DFT results

The (100) surface of Sc3SnB (Pm-3m) was studied in r2SCAN, where its r2SCAN-calculated energy of nondissociative adsorption of CH4 equals -0.07 eV.